DFT results

Formula, System, Method, Remark, Result
α-cristobalite SiO2(101) with 4.9 F per nm², "etch step (*O)2SiF2 + ClF3(g) → (*O)SiF3 + *OClF2 (ClF3 breaking the Si-O back bond; once the site has reacted with 1 HF), 1.63 nm² cell", r²SCAN+rVV10, -, pre-reaction highest occupied energy level of the slab with respect to vacuum -9.26 eV; vacuum-referenced lowest unoccupied eigenvalue of the slab prior to the step -2.27 eV
Si(111):H (1 H per top Si), "etch step (*Si)GeH2F + H2O(g) → *SiH + GeH2F(OH)(g) (H2O breaking the last Ge-Si back bond), 1.15 nm² cell", r²SCAN+rVV10, "its k-points omit Γ, so the gap may be too wide", "pre-reaction highest occupied energy level of the slab with respect to vacuum -5.24 eV; vacuum-referenced lowest unoccupied eigenvalue of the slab prior to the step -3.81 eV; E_HOMO of the reacted slab (E_vac = 0, any gas product removed) -5.05 eV"
"fluorinated α-Al2O3 (0001) surface with 15.3 bridging F/nm², after uptake of 0.7 HF/nm²", 1.37 nm² cell, r²SCAN+rVV10, -, vacuum-referenced valence-band maximum (VBM) of the slab -9.76 eV; vacuum-aligned CBM energy of the slab -2.05 eV
otherwise H-covered Si(001)-2×1, "reaction F* + H* → HF(g) (recombinative desorption) at the two atoms of one dimer (Si-F and Ge-H), 2.36 nm² cell", r²SCAN+rVV10, "its k-points omit Γ, so the gap may be too wide", vacuum-aligned highest occupied eigenvalue of the initial slab -5.47 eV; lowest unoccupied eigenvalue of the slab prior to the step (E_vac = 0) -3.50 eV; post-reaction HOMO level of the slab relative to E_vac (any gaseous by-product removed) -5.27 eV
amorphous Si3N4 slab bearing 4.3 NH2 and 4.3 NH per square nanometer of surface, "etch step (*N)2(*NH)Si(NH2) + HF(g) → (*N)2SiF(NH2)···*NH2 (HF adding across the Si-N back bond (to *NH)), at the Si that starts bonded to N at 1.71, N at 1.71, N at 1.81 and N at 1.85 Å, 1.16 nm² cell", r²SCAN+rVV10, "one patch of a glass that a learned potential made; one site of one small amorphous model; the surface is metastable, as it has a lower form", pre-reaction highest occupied energy level of the slab with respect to vacuum -4.52 eV; vacuum-referenced lowest unoccupied eigenvalue of the slab prior to the step -0.78 eV; change in the slab's outward dipole per simulation cell on going from the unreacted surface to the saddle point -0.43 e Å; Hirshfeld charge on the reacting Si atom at the transition state 0.55 e
(0001)-oriented 4H-SiC with its surface capped by H atoms, "reaction NH2(g) + H* → NH3(g) (abstraction by a radical) at a surface Si atom, 0.98 nm² cell", r²SCAN+rVV10, "its k-points omit Γ, so the gap may be too wide", vacuum-aligned highest occupied eigenvalue of the initial slab -6.17 eV; lowest unoccupied eigenvalue of the slab prior to the step (E_vac = 0) -3.02 eV; post-reaction HOMO level of the slab relative to E_vac (any gaseous by-product removed) -5.32 eV
"Ge(100)-(2×1), with one H on each dimer atom", "etch step (*Ge)2(*GeH)GeH + NH3(g) → (*Ge)2GeH(NH2) + *GeH2 (NH3 breaking the Ge-Ge dimer bond), 1.28 nm² cell", r²SCAN+rVV10, "its k-points omit Γ, so the gap may be too wide", pre-reaction highest occupied energy level of the slab with respect to vacuum -4.92 eV; vacuum-referenced lowest unoccupied eigenvalue of the slab prior to the step -3.54 eV
amorphous TiO2 with 4.1 OH per nm², "full inhibitor layer of butanethiol (bound by BuSH + OH* → C4H9S* + H2O), 1.46 nm² cell, 2.7 molecules per nm²", r²SCAN+rVV10, one patch of a glass that a learned potential made; the full layer is unfavourable at 200 °C and 100 Pa, slab E_HOMO (vacuum level = 0) -5.80 eV; slab CBM position on the absolute (vacuum) energy scale -4.23 eV
wurtzite-type CoO(0001) surface with a bridging OH coverage of 5.7 nm⁻² (model of the native oxide of Co), 1.40 nm² cell, HSE06-D3(BJ)//r²SCAN+rVV10, -, slab E_HOMO (vacuum level = 0) -5.26 eV; slab CBM position on the absolute (vacuum) energy scale -2.65 eV
bare amorphous HfO2 substrate, "full inhibitor layer of aniline (bound by aniline → C6H6N* + H*), 1.19 nm² cell, 1.7 molecules per nm²", r²SCAN+rVV10, one patch of a glass that a learned potential made, slab E_HOMO (vacuum level = 0) -5.13 eV; slab CBM position on the absolute (vacuum) energy scale -2.08 eV
bare InP(110), "reaction AsH3(g) → AsH2* + H* (dissociative adsorption; AsH2 goes to the In atom and H to the P atom) at two top atoms that surface each other across a trough (bare In and bare P), 1.47 nm² cell", r²SCAN+rVV10, "its k-points omit Γ, so the gap may be too wide", vacuum-aligned highest occupied eigenvalue of the initial slab -5.61 eV; lowest unoccupied eigenvalue of the slab prior to the step (E_vac = 0) -3.66 eV